Calculated properties

[GGA-PBEsol] polar orthorhombic (Pca21) Hf0.5Zr0.5O2 with Sc on 6.25% of the cation sites and P on 6.25% of the cation sites, stress-free, one quasi-random Hf14Zr14Sc2P2O64 cell, single domain, axis 1 the long one and 3 along the polarization as counted from fluorite (remark: not checked against measurements; linear only in small strains): piezoelectric constant e31 = -0.82 C/m², piezoelectric constant e32 = -1.33 C/m², piezoelectric constant e15 = 0.15 C/m², piezoelectric constant e24 = 0.81 C/m²